Simulation summary

[r²SCAN+rVV10//rev-vdW-DF2] loss of one H atom from adsorbed CH3CH2CH2C to the Rh(111) surface, leaving CH3CH2CHC* and H* (remark: not checked against measurements; the slab's lower magnetic state isn't used): reaction energy with each species adsorbed separately = -0.04 eV
[optB88-vdW//r²SCAN+rVV10] amorphous Si3N4 with 4.3 NH2 and 4.3 NH per nm², reaction [C2H3O2]* + MoCl5 → Cl* + [C2H3O2]MoCl4 at a full inhibitor layer of acetic acid (bound by AcOH + NH2* → C2H3O2* + NH3; 4.3 per nm²), 1.16 nm² cell (remark: not checked against measurements; its edge-sharing tetrahedra may be unusually reactive; one patch of a glass that a learned potential made; the slab has a lower form): energy change of reaction from isolated reactants to adsorbed products = -0.50 eV, reaction energy from the separated reactants to the separated products = 0.05 eV
[optB88-vdW//r²SCAN+rVV10] clean Mo(110), reaction Mo(C6H6)2 → C12H11Mo* + H* (by C-H scission) at a full inhibitor layer of aniline (bound by aniline → C6H6N* + ½ H2; 2.6 per nm²), 1.54 nm² periodic slab model (remark: not checked against measurements; a structure isn't fully relaxed; the inhibitors move aside, over an unknown barrier): energy change of reaction from isolated reactants to adsorbed products = 0.85 eV
[rev-vdW-DF2] loss of one H atom from adsorbed C2H6 to the Ru(10-11) surface, leaving C2H5* and H* (remark: not checked against measurements): reaction energy with each species adsorbed separately = -0.51 eV